According to r2SCAN meta-GGA, Hf4TiSnSiGeO16 (Pmmm) (remark: doubtful: it includes the strain energy of another functional's geometry) has a formation energy referenced to the Pmmm phases of Hf4Sn2SiGeO16 and Hf4Ti2SiGeO16 of 6.082 meV per atom.
At the GGA-PBE level, Pd3Li (Pm-3m) shows a DOS within ~0.4 eV of E_F of 0.850 states/eV per atom.
At the GGA-PBEsol level, matlockite-type BaFCl (100) (8.7-Å-thick slab) shows a surface formation energy of 0.4 J/m².
At the HSE06 hybrid DFT level, the point defect Ag_{Cd} in ordered Cd0.5Zn0.5S (P3m1) (1 in every 9 substituted) (remark: doubtful) shows a M_tot per cell of 1 μ_B.
According to GGA-PBEsol, delafossite CuInO2 (11-20) (R-3m) (9.9-Å-thick slab) has an E_vac − E_CBM of 4.3 eV.
At the B3LYP level, NaLi2Sb (sodium lithium antimonide) (P63mc) shows a calculated VBM–CBM gap of 2.1 eV.
At the GGA-PBE level, ScNbB2 (scandium niobium boride) (Pmn21) shows an enthalpy of formation of -0.6 eV per atom.
At the GGA-PBE level, Sc2AlIn3N6 (scandium aluminum indium nitride) (P1) shows an effective mass of electrons of 0.30 m_e.
According to PBE+D3(BJ), Ga3As2Sb (11-20) (P3m1) (8.3-Å-thick slab) has an E_vac − E_CBM of 3.9 eV.
According to r2SCAN meta-GGA, the point defect V_{Zr}^0 in Hf2ZrTiN4 (hafnium zirconium titanium nitride) (C2/m) (32 atoms/cell) has an avg. 1NN radial relaxation around the defect (+ outward, − inward) of 0.062 Å and a maximum host-atom displacement of 0.155 Å.
At the MACE-MPA-0 (machine-learned potential) level, a (11-20) slab of TiMoN2 (titanium molybdenum nitride) (P-6m2) (5.2-Å-thick slab) shows a surface formation energy of 1.2 J/m².
According to GGA-PBEsol, the (100) surface of TaNbAsP (Imm2) (10.1 Å film) has an average nearest-neighbor distance of 2.486 Å, an extent of the slab's atomic coordinates along the surface normal of 8.726 Å and a shortest interatomic distance d_min of 2.359 Å.
According to PBE0@PBE, the (10-10) surface of wurtzite ZnS (P63mc) (9.8 Å film) has a calculated smallest direct gap of 4.261 eV. When bulk ZnS (2H, P63mc) is measured, the band gap is 3.91 eV (2 K, gap at Gamma).
According to r2SCAN meta-GGA, the (100) surface of Au4NI (I-4m2) (10.8 Å film) has a workfunction of 4.3 eV.
According to PET-MAD-S 1.6+D3(BJ) (machine-learned potential), Ga2Al3As5 (R3m) has a lowest Γ-point phonon frequency excluding acoustic modes (imaginary reported as negative) of 48.02 cm-1.
According to GGA-PBEsol, Sn2SiGeO8 (Immm) has an enthalpy of formation of -1.9 eV per atom.